AlGa7Te2Se2S4, 2D sheet
functional: r²SCAN
enthalpy of mixing from the two-dimensional end members Al4TeSeS2 and Ga4TeSeS2 of the same structure type: 4.559 meV/atom